With DFT-HSE06, we obtain for hexagonal Li5AgAs2 (P-6m2) a cell volume per atom of 16.6 Å3/atom.

With DFT-r2SCAN, we obtain for monoclinic NaAuH3 (C2/m) a cell volume per atom of 11.5 Å3/atom.